formula	case	functional	remark	result
NH3* → NH2* + H* step on Mo(110) with a PhCH3 precoverage of 1.1 nm⁻²	surface cell area 1.75 nm²	harmonic transition-state theory on optB88-vdW//rev-vdW-DF2	the same calculation in rev-vdW-DF2 missed its lab check on clean surfaces' barriers; any barrier to entering the layer is left out	decadic logarithm of the reactive sticking coefficient at 300 °C in the absence of blocking by the layer -0.5
initially bare Cu(110), then modified (added N: 8.4 per nm²)	recoil ejection of N from the surface, kick along the outward normal to the N atom, which has 4 N-Cu bonds to the surface and is outermost, 0.72 nm² cell at 0 K, one trajectory after a recoil of 6.308 eV	r2SCAN molecular dynamics	-	sphere-integrated magnetic moment on the N after 5.92 fs 0.00 Bohr magnetons; sphere-integrated magnetic moment on the N after 12.81 fs 0.61 Bohr magnetons; sphere-integrated magnetic moment on the N after 20.25 fs 1.13 Bohr magnetons; sphere-integrated magnetic moment on the N after 32.56 fs 1.68 Bohr magnetons; sphere-integrated magnetic moment on the N after 47.75 fs 1.82 Bohr magnetons; sphere-integrated magnetic moment on the N after 64.55 fs 1.88 Bohr magnetons
amorphous SiO2 with 4.1 OH per nm²	etch step (*O)SiF3 + HCl(g) + NH3(g) → *OH + NH3(g) + SiClF3(g) (HCl breaking the last Si-O back bond, with NH3 as the proton's relay; once the site has reacted with 2 HF), at the Si that starts bonded to F at 1.56, F at 1.57, F at 1.57 and O at 1.60 Å, whose 1.60 Å bond breaks, 1.45 nm² cell	r2SCAN+rVV10	one patch of a glass that a learned potential made; one site of one small amorphous model; the surface is metastable, as it has a lower form	change in zero-point energy from isolated reactants to isolated products 0.11 eV
adlayer of cod on Al/Cu-terminated θ-CuAl2(101)	1.88 nm² cell, cod: 1,5-cyclooctadiene	RPBE//rev-vdW-DF2	not checked against measurements	adsorption energy per adsorbate averaged over the adlayer, 0.5 per square nanometre, negative if bound 0.46 eV; adsorption energy per adsorbate averaged over the adlayer, 1.6 per square nanometre, negative if bound 0.56 eV; adsorption energy per adsorbate averaged over the adlayer, 2.1 per square nanometre, negative if bound 0.54 eV; adsorption energy per adsorbate averaged over the adlayer, 3.2 per square nanometre, negative if bound 0.88 eV